Simulation summary

| crystal | symmetry | theory | remark | result |
|---|---|---|---|---|
| MgSnGeO5 | C2/c | r²SCAN | - | mean electron effective mass 0.32 electron masses |
| Sr5ZnIn4 | P4/mmm | r²SCAN | - | permittivity at 633 nm (ε1) -7.3; permittivity at 633 nm (ε2) 12 |
| hexagonal ZrMnSi | P-62m | r²SCAN | - | absorption of a small sphere in water (400 to 700 nm) 15 μm²/μm³; absorption of a small sphere in water (700 to 1350 nm) 4.5 μm²/μm³ |
| monoclinic Al(OH)2I·2H2O | C2/c | r2SCAN+rVV10 | - | shear modulus 10.2 GPa; Young's modulus 26.7 GPa; Poisson ratio 0.31; density 2.63 g/cm³; hydrostatic bulk modulus 20.1 GPa; universal anisotropy index 3.4 |
| monoclinic nickel arsenate | - | r2SCAN+U | - | net magnetic moment 0.00 μB per atom |
| PbMnO3 | Pm-3m | r2SCAN+U | - | field gradient Vzz (Pb) 0.00 ×10²¹ V/m²; field gradient Vzz (Mn) 0.00 ×10²¹ V/m²; field gradient Vzz (O) 10.2 ×10²¹ V/m²; field gradient's asymmetry (O) 0.00; quadrupole coupling size (O) 6.34 MHz; highest NQR line (O) 1.90 MHz |
| rhombohedral Na5BrCl4 | R-3m | r2SCAN+SOC | - | valence spin splitting 0.00 meV; valence spin splitting coefficient α 0.00 eV Å; conduction spin splitting 0.00 meV; conduction spin splitting coefficient α 0.00 eV Å |
| triclinic MgMnV5O12 | P1 | r2SCAN+U | - | mean Bader charge (Mg) 1.78 e; mean Bader charge (Mn) 1.61 e; mean Bader charge (V) 2.16 e; mean Bader charge (O) -1.18 e |
| β-Y2NCl3 | - | r²SCAN | - | shear modulus 19.3 GPa; Young's modulus 46.9 GPa; Poisson ratio 0.21; density 3.59 g/cm³; hydrostatic bulk modulus 19.0 GPa; universal anisotropy index 2.9 |
| rhombohedral SrMg2Cu2Sn2 | R-3m | r²SCAN | metallic, and in good metals electrons carry most of the heat | bulk over shear modulus 1.22; longitudinal sound speed 4.18 km/s; transverse sound speed 2.62 km/s; mean sound speed 2.88 km/s; Debye temperature 304 K; minimum lattice thermal conductivity 0.66 W/(m K) |
| monoclinic Pb2BiFeO6 | C2/m | r2SCAN+U | - | distance to the next valence band of its spin 0.01 eV |
| C15 lanthanum dialuminide | - | r²SCAN | - | colour CIELAB (L*) 82; colour CIELAB (a*) -4; colour CIELAB (b*) 1; colour CIELAB (C*) 4 |
| Mn5Ge | Cmmm | r²SCAN | - | mean interband ε2 from 800 to 2500 nm 33 |
| Cu5AuZn7 | Imm2 | r²SCAN | - | formation energy -0.07 eV per atom |
| hexagonal Sc3Ni2CuZn3 | P-62m | r²SCAN | - | states at the Fermi level 0.73 per eV per atom |
| tetragonal Hf4NiSi | P4/mcc | r²SCAN | - | field gradient Vzz (Hf) 9.90 ×10²¹ V/m²; field gradient's asymmetry (Hf) 0.21; quadrupole coupling size (Hf) 807 MHz; highest NQR line (Hf) 172 MHz; field gradient Vzz (Ni) 1.32 ×10²¹ V/m²; field gradient's asymmetry (Ni) 0.00 |
| NiAsP | P21/c | r²SCAN | - | electrons per atom (filled shells, P 3p) 3.5; band centre from the Fermi level (filled shells, P 3p) -4.19 eV |
| Sr6Te5Se | C2/m | r2SCAN+rVV10 | - | elastic constant (C44) 32.4 GPa; elastic constant (C55) 32.5 GPa; elastic constant (C66) 24.7 GPa; elastic constant (C15) -10.8 GPa; elastic constant (C25) 10.8 GPa; elastic constant (C35) 0.0 GPa |
| MgRh2Sn2 | P4/mbm | r²SCAN | - | states at the Fermi level 0.23 per eV per atom |
| Tl2ScPaSe4 | P2/m | r2SCAN+rVV10 | - | mean Bader charge (Tl) 0.54 e; mean Bader charge (Sc) 1.73 e; mean Bader charge (Pa) 1.91 e; mean Bader charge (Se) -1.18 e |
| tetragonal LaCoCuGa2 | P4/nmm | r²SCAN | - | largest spin moment within a sphere 1.28 μB |
| monoclinic Fe(SeO3)2 | P21/c | HSE06 | - | sizes of the largest moments within atomic spheres (Fe) 3.46 μB |
| orthorhombic SrTaO2N (strontium tantalum oxynitride) | C2221 | r²SCAN | - | quadrupole coupling size (Ta) 1057 MHz; highest NQR line (Ta) 223 MHz |
| cubic Zr4Rh7Si6 | Im-3m | r²SCAN | - | nearest neighbours (Rh–Si) 2.47 Å; nearest neighbours (Zr–Rh) 2.84 Å |